Calculated properties

formula & space group & theory & result \\
\hline
Cs$_{2}$AcNpSe$_{4}$ & P2/m & r²SCAN+rVV10 & cell volume per atom 36.1 A^3/atom \\
K$_{2}$MoF$_{5}$ & C2/c & r²SCAN+U & absolute value of the nuclear quadrupole coupling constant of molybdenum 4.74 MHz; highest nuclear quadrupole resonance frequency of molybdenum 1.40 MHz \\
EuCrOsO$_{6}$ & P$\bar{3}$1c & r2SCAN & theoretical band-gap energy 0.00 eV \\
CeFeF$_{6}$ & Fm$\bar{3}$m & r²SCAN+U shifted to the HSE06 gap & long-wavelength refractive index 1.40; high-frequency dielectric constant 1.96; refractive index at 589 nm 1.41; direct absorption edge (α = 1 μm⁻¹) 7.23 eV; theoretical onset–gap separation (E$_{onset}$ − E$_{gap}$) 5.12 eV; direct absorption edge (α = 10 μm⁻¹) 7.49 eV \\
C5H5Br5 & P21/c & r²SCAN+rVV10 & n(C 2p) per atom summed over filled states 3.0; n(H 1s) per atom summed over filled states 0.7; occupied H 1s band center relative to the valence band maximum -5.85 eV; n(Br 4p) per atom summed over filled states 5.1; occupied Br 4p band center relative to the valence band maximum -1.53 eV \\
CaMn$_{4}$O$_{6}$ & P2$_{1}$ & r²SCAN+U & rigidity modulus 63.9 GPa; Young modulus 166 GPa; Poisson ratio 0.30; mass per unit volume 4.81 g/cm^3; bulk modulus (K) 131 GPa; elastic anisotropy index Aᵁ 0.26 \\
LaPtAgAl$_{5}$ & Imm2 & r2SCAN & absorptive part ε$_{2}$ of the interband dielectric function averaged from 800 to 2500 nm 27 \\
Cs2LiCmAt6 & Fm-3m & r²SCAN+rVV10 & mean Bader atomic volume of cesium 44.4 Å³; mean Bader atomic volume of lithium 4.2 Å³; average Bader volume of Cm 22.0 Å³; mean Bader atomic volume of astatine 57.8 Å³ \\
HfPt$_{7}$Si$_{2}$ & I4/mmm & r2SCAN & compression modulus 238 GPa \\
MgGeS$_{3}$ & C2/m & r²SCAN+rVV10 & absolute value of the nuclear quadrupole coupling constant of germanium 19.8 MHz; highest nuclear quadrupole resonance frequency of germanium 3.10 MHz \\
CrRh$_{2}$Au & P4/mmm & r2SCAN & Néel temperature 918 K; T$_{MFA}$ 1230 K; Curie–Weiss θ -891 K; spin-wave bandwidth 352 meV; maximum spin-wave velocity 120 km/s \\
TiNbVW & F$\bar{4}$3m & r2SCAN & electronic density of states N(E$_{F}$) with SO coupling 0.88 per eV per atom; cohesive energy E$_{c}$ including the spin-orbit interaction 5.79 eV/atom \\